Calculated properties

RbLiCuAs [P21/m] was studied in TASK, where its mean electron effective mass equals 0.35 electron masses.